Computed values

C49 titanium disilicide [No. 63], +2% equibiaxial strain in (100), other strain components zero
functional: DFT-r2SCAN
remark: without LO-TO splitting
ω_max(Γ): 450 cm-1

KLaSSe2Sr [No. 63]
functional: r²SCAN+D3(BJ)-ATM
formation enthalpy: -1.93 eV atom⁻¹